Computed values

With r2SCAN+D3(BJ)-ATM, we obtain for a neutral Nb-on-Te antisite in NbTeBr3 (space group P2/c) (40-atom cell, from the pure elements) (remark: doubtful: it includes the strain energy of another functional's geometry) a defect formation energy of 0.64 eV. Calculations on the V_{As}^{0} defect (site 2 of 2) in MnHfAs2O8 (space group No. 119) (36-atom supercell, referenced to the pure elements) with DFT (r2SCAN) (remark: not the ground state; doubtful) yield a defect formation energy of 8.07 eV. With vdW-DF2, we obtain for the Cu_{Pt}^{0} defect in RuPt2CuAl2 (space group No. 115) (24-atom supercell, referenced to the pure elements) (remark: doubtful: it includes the strain energy of another functional's geometry) a defect formation energy of 1.01 eV. With DFT (LDA), we obtain for the H_{i}^{0} defect in CuP2 (space group No. 14) (Cu-rich limit, 24-atom supercell) a defect formation energy of 1.04 eV. With r2SCAN+D3(BJ), we obtain for the Ar_{i}^{0} defect in BaPtAs2O8 (space group No. 12) (36-atom supercell, referenced to the pure elements) a defect formation energy of 1.92 eV. Calculations on the V_{Rb}^{0} defect in Rb2SrCdAs2 (space group No. 115) (24-atom supercell, referenced to the pure elements) with PET-OMat-S (machine-learned potential) yield a defect formation energy of 1.45 eV. Calculations on the Ti_{Co}^{0} defect in TiCoSn (space group No. 194) (36-atom supercell, referenced to the pure elements) with DFT (r2SCAN) (remark: doubtful) yield a defect formation energy of 0.14 eV. Calculations on the V_{Ti}^{0} defect in Ti2FeRh5B2 (space group No. 127) (40-atom supercell, referenced to the pure elements) with DFT (r2SCAN) yield a defect formation energy of 2.73 eV. With optB88-vdW, we obtain for the Cu_{Al}^{0} defect in Zr3PdCu2Al3 (space group No. 157) (27-atom supercell, referenced to the pure elements) (remark: doubtful: it includes the strain energy of another functional's geometry) a defect formation energy of 1.09 eV. With DFT-PBEsol, we obtain for the Ni_{Sn}^{0} defect in Ni7Sn (space group No. 225) (Sn-rich limit, 32-atom supercell) a defect formation energy of 0.66 eV. Calculations on the V_{Ga}^{0} defect (next to 3 P and 1 Sb) in Ga4P2AsSb (space group No. 6) (32-atom supercell, referenced to the pure elements) with r2SCAN+D4 (remark: doubtful: it includes the strain energy of another functional's geometry) yield a defect formation energy of 3.09 eV. With PET-MAD-S 1.6 (machine-learned potential), we obtain for a neutral S vacancy in ZrAsS (space group C2/m) (30-atom cell, from the pure elements) a defect formation energy of 3.27 eV. Calculations on the V_{Hf}^{0} defect (site 2 of 2) in Hf2TaNbO8 (space group No. 35) (24-atom supercell, referenced to the pure elements) with SCAN+rVV10 (remark: doubtful: it includes the strain energy of another functional's geometry) yield a defect formation energy of 2.63 eV. With optPBE-vdW, we obtain for the V_{K}^{0} defect in KAlS2 (space group No. 15) (32-atom supercell, referenced to the pure elements) (remark: doubtful: it includes the strain energy of another functional's geometry) a defect formation energy of 3.83 eV. With MS2, we obtain for the Hf_{Ti}^{0} defect in ordered Hf0.5Ti0.5Mn2 (space group No. 216) (24-atom supercell, referenced to the pure elements) (remark: doubtful: it includes the strain energy of another functional's geometry) a defect formation energy of -0.12 eV. With DFT-PBEsol, we obtain for the S_{i}^{0} defect in Rb2Pt3S4 (space group No. 69) (36-atom supercell, referenced to the pure elements) a defect formation energy of 0.42 eV. Calculations on the V_{Cd}^{0} defect in Ag2CdGeS4 (space group No. 121) (32-atom supercell, referenced to the pure elements) with hybrid DFT (HSE06) (remark: doubtful: it includes the strain energy of another functional's geometry) yield a defect formation energy of 3.85 eV. With r2SCAN+D3(BJ), we obtain for the V_{O}^{0} defect (site 3 of 4) in MgZrNb2O8 (space group No. 3) (48-atom supercell, referenced to the pure elements) (remark: doubtful: it includes the strain energy of another functional's geometry) a defect formation energy of 6.97 eV. With DFT-PBEsol, we obtain for a neutral Al-on-Fe antisite in Bi2FeAlO6 (space group R-3) (40-atom cell, from the pure elements) (remark: not the ground state) a defect formation energy of -4.86 eV. Calculations on the Vac_{Al}^{0} defect (site 2 of 2) in V12MnAl3 (space group No. 47) (32-atom supercell, referenced to the pure elements) with MS-PBEl (remark: doubtful: it includes the strain energy of another functional's geometry) yield a defect formation energy of 3.81 eV. Calculations on the V_{Mg}^{0} defect in MgZnSiO4 (space group No. 26) (28-atom supercell, referenced to the pure elements) with hybrid DFT (HSE06) (remark: doubtful: it includes the strain energy of another functional's geometry) yield a defect formation energy of 8.55 eV. With PET-OMat-S (machine-learned potential), we obtain for the V_{Fe}^{0} defect (6-fold site) in GdFe5 (space group No. 191) (Fe-rich limit, 36-atom supercell) a defect formation energy of 1.52 eV. With rev-vdW-DF2, we obtain for the V_{Sn}^{0} defect in Cd2Sn2PSb3 (space group No. 5) (32-atom supercell, referenced to the pure elements) (remark: doubtful: it includes the strain energy of another functional's geometry) a defect formation energy of 0.89 eV. With hybrid DFT (HSE06), we obtain for a neutral Cu-on-Au antisite (next to 1 Cu, 4 In and 3 Sn) in Au2CuIn2Sn (space group R3m) (24-atom cell, from the pure elements) (remark: doubtful: it includes the strain energy of another functional's geometry) a defect formation energy of 0.49 eV.